Computed values

a-SiO2 with an OH site density of 4.1 sites/nm², reaction O-[C3H9Si]* + MoF6 → O-MoF5* + [C3H9Si]F at a full inhibitor layer of (dimethylamino)trimethylsilane (bound by SiMe3(NMe2) + H* → SiC3H9* + C2H7N; 2.8 per nm²), 1.45 nm² cell, gas at 10 Pa by transition-state theory on HSE06-D3(BJ)//r2SCAN+rVV10 (remark: not checked against measurements; one patch of a glass that a learned potential made; the slab has a lower form; with estimated vibrations) → log10(r_net / s⁻¹) per site at 250 °C, competing reactions neglected -16.4, log10(r_net / s⁻¹) per site at 400 °C, competing reactions neglected -12.6, log10(r_net / s⁻¹) per site at 550 °C, competing reactions neglected -10.1
non-crystalline Si3N4 with 4.3 surface NH2 and 4.3 surface NH per square nanometer, reaction [C5H7O2]* + HfCp2Me2 → Me* + [C5H7O2]Hf(C5H5)2Me (HfCp2Me2 = bis(cyclopentadienyl)dimethylhafnium) at a full inhibitor layer of acetylacetone (enol) (bound by Hacac + NH2* → C5H7O2* + NH3; 3.4 per nm²), less one molecule per cell,, 1.16 nm² cell, gas at 10 Pa by transition-state theory on optB88-vdW//r2SCAN+rVV10 (remark: not checked against measurements; from a constrained structure, not a true saddle; its edge-sharing tetrahedra may be unusually reactive; one patch of a glass that a learned potential made; the final products' energy is unknown; the slab has a lower form; with estimated vibrations) → log10(r_net / s⁻¹) per site at 150 °C, competing reactions neglected -43.3, log10(r_net / s⁻¹) per site at 250 °C, competing reactions neglected -35.6, log10(r_net / s⁻¹) per site at 350 °C, competing reactions neglected -30.4
pristine (100) surface of TiN, reaction RuCp2 → C10H9Ru* + H* (by C-H scission, on the surface's metal atoms; RuCp2 = bis(cyclopentadienyl)ruthenium) at a full inhibitor layer of trimethoxy(propyl)silane (bound by Si(nPr)(OMe)3 → SiC5H13O2* + CH3O*; 1.7 per nm²), less one molecule per cell,, 1.78 nm² cell, gas at 10 Pa by transition-state theory on optB88-vdW//r2SCAN+rVV10 (remark: not checked against measurements; assumes that the H is carried off; from a constrained structure, not a true saddle; other bonds change too; with estimated vibrations) → log10(r_net / s⁻¹) per site at 150 °C, competing reactions neglected 3.8, log10(r_net / s⁻¹) per site at 250 °C, competing reactions neglected 3.4, log10(r_net / s⁻¹) per site at 350 °C, competing reactions neglected 3.1
hydroxylated monoclinic ZrO2(-111), with 4.5 bridging OH per nm², reaction [C6H6N]* + MoCl5 → Cl* + [C6H6N]MoCl4* at a full inhibitor layer of aniline (bound by aniline + OH* → C6H6N* + H2O; 2.3 per nm²), 1.33 nm² cell, gas at 10 Pa by transition-state theory on r2SCAN+rVV10 (remark: not checked against measurements; from a constrained structure, not a true saddle; in the adsorbed product the ligand only bridges to the surface; the product can fall back, so it assumes a further step that takes 1 s; with estimated vibrations) → log10(r_net / s⁻¹) per site at 250 °C, competing reactions neglected -3.2, log10(r_net / s⁻¹) per site at 400 °C, competing reactions neglected -2.6, log10(r_net / s⁻¹) per site at 550 °C, competing reactions neglected -2.9
O-MoOF3*-bearing amorphous TiO2 surface with 4.1 OH per nm², made by O-H* + MoOF4 → O-MoOF3* + HF, reaction MoOF3* + H2 → MoHF3(OH)*, 1.46 nm² cell, gas at 10 Pa by transition-state theory on optB88-vdW//r2SCAN+rVV10 (remark: not checked against measurements; one patch of a glass that a learned potential made; the product can fall back, so it assumes a further step that takes 1 s; the reference surface relaxed to a lower form; with estimated vibrations) → log10(r_net / s⁻¹) per site at 150 °C, competing reactions neglected -23.4, log10(r_net / s⁻¹) per site at 250 °C, competing reactions neglected -21.2, log10(r_net / s⁻¹) per site at 350 °C, competing reactions neglected -19.7, log10(r_net / s⁻¹) per site at 450 °C, competing reactions neglected -18.6
a-HfO2 with an OH site density of 6.7 sites/nm², reaction OH* + imidazole → N2C3H3* + H2O, 1.19 nm² cell, gas at 10 Pa by transition-state theory on r2SCAN+rVV10 (remark: this method missed its lab check on sticking probabilities; an upper limit; one patch of a glass that a learned potential made; other bonds change too; the product can fall back, so it assumes a further step that takes 1 s; with estimated vibrations) → log10(r_net / s⁻¹) per site at 150 °C, competing reactions neglected -6.3, log10(r_net / s⁻¹) per site at 250 °C, competing reactions neglected -2.5, log10(r_net / s⁻¹) per site at 350 °C, competing reactions neglected -1.1, log10(r_net / s⁻¹) per site at 450 °C, competing reactions neglected -0.4
bare Cu(111), reaction [C6H4N3]* + Hf(NMe2)4 → NMe2* + [C6H4N3]Hf(NMe2)3* (Hf(NMe2)4 = tetrakis(dimethylamido)hafnium) at a full inhibitor layer of benzotriazole (bound by benzotriazole → C6H4N3* + ½ H2; 4.7 per nm²), 1.48 nm² cell, gas at 10 Pa by transition-state theory on optB88-vdW//r2SCAN+rVV10 (remark: not checked against measurements; a structure isn't fully relaxed; from a constrained structure, not a true saddle; the final products' energy is unknown; with estimated vibrations) → log10(r_net / s⁻¹) per site at 150 °C, competing reactions neglected -59.4, log10(r_net / s⁻¹) per site at 250 °C, competing reactions neglected -49.1, log10(r_net / s⁻¹) per site at 350 °C, competing reactions neglected -42.0
bare (110) face of tungsten, reaction [C5H14NSi]* + HfCp(OMe)3 → OMe* + [C5H14NSi]Hf(C5H5)(OMe)2* (HfCp(OMe)3 = (cyclopentadienyl)trimethoxohafnium) at a full inhibitor layer of (dimethylamino)trimethylsilane (bound by SiMe3(NMe2) → SiC5H14N* + ½ H2; 2.0 per nm²), 1.48 nm² cell, gas at 10 Pa by transition-state theory on rev-vdW-DF2//r2SCAN+rVV10 (remark: not checked against measurements; the product can fall back, so it assumes a further step that takes 1 s; with estimated vibrations) → log10(r_net / s⁻¹) per site at 150 °C, competing reactions neglected -29.5, log10(r_net / s⁻¹) per site at 250 °C, competing reactions neglected -27.4, log10(r_net / s⁻¹) per site at 350 °C, competing reactions neglected -26.1